DFT results

Within r²SCAN+rVV10, TaMo3Se7Te (P3m1) is found to have a lattice constant a of 3.372 Å and a lattice constant c of 26.26 Å.
Within hybrid DFT (HSE06), a neutral Ru vacancy (8-fold site) in Ru3Ir2Cu2Al3 (P-1) (30-atom cell) is found to have a density of states within about 0.4 eV of the Fermi level of 0.591 states/eV per atom.